Computed values

* Eu-Hg-Pb compound EuHgPb [P63mc, #186]: PBEsol (remark: doubtful: the average over energy may be far from the value at the Fermi level itself, and can even change the other way) electronic DOS in a window of about ±0.2 eV centered on the Fermi energy 0.872 states/eV per atom, spin polarization near the Fermi level 84.54 %
* Hf-Ti-Ni compound Hf2TiNi [P4/mmm, #123], (110) surface plane, 4.4 Å thick layer: PBEsol electronic DOS in a window of about ±0.2 eV centered on the Fermi energy 1.068 states/eV per atom
* Ca2IrZn6 [P-3m1], (0001) surface, 17.9 Å film: r2SCAN electronic DOS in a window of about ±0.2 eV centered on the Fermi energy 0.460 states/eV per atom
* Cr-Rh compound CrRh2 [Cmcm, #63], (010) surface plane, 6.8 Å thick layer: HSE12s (remark: doubtful: the cells may be in different spin or electronic states, so their differences needn't come from the stated change) electronic DOS in a window of about ±0.2 eV centered on the Fermi energy 1.074 states/eV per atom
* Mg-Y-Pt-Al compound Mg3Y3Pt2Al [P-62m, #189]: mBEEF electronic DOS in a window of about ±0.2 eV centered on the Fermi energy 0.666 states/eV per atom
* Y-Ni-In compound YNiIn2 [Cmcm, #63]: PBEsol electronic DOS in a window of about ±0.2 eV centered on the Fermi energy 0.482 states/eV per atom
* YbNi2Si2 (ytterbium nickel silicide) [I4/mmm, #139], (100) surface plane, 5.8 Å thick layer: PBEsol electronic DOS in a window of about ±0.2 eV centered on the Fermi energy 1.483 states/eV per atom
* Sr-Al compound SrAl, film, in (11-20) orientation,, ≈9 Å thick, Al → In substitution at the outermost Al sites: optB88-vdW electronic DOS in a window of about ±0.2 eV centered on the Fermi energy 1.016 states/eV per atom
* FeIr2Rh [I4/mmm], (100) surface, 7.6 Å film: HSE06 electronic DOS in a window of about ±0.2 eV centered on the Fermi energy 0.556 states/eV per atom, spin polarization near the Fermi level -12.28 %, largest local spin magnetic moment μ_spin 3.629 μ_B
* ZrTa2N (zirconium tantalum nitride) [P4/nmm, #129], (100) surface plane, 6.6 Å thick layer: BEEF-vdW electronic DOS in a window of about ±0.2 eV centered on the Fermi energy 0.857 states/eV per atom
* Rh2Ga2Ge (rhodium gallium germanide) [P-3m1, #164], (10-10) surface plane, 7.2 Å thick layer: AM05 (remark: doubtful) electronic DOS in a window of about ±0.2 eV centered on the Fermi energy 0.494 states/eV per atom
* Cs3Te2Se2 [P-1, #2]: r2SCAN electronic DOS in a window of about ±0.2 eV centered on the Fermi energy 0.163 states/eV per atom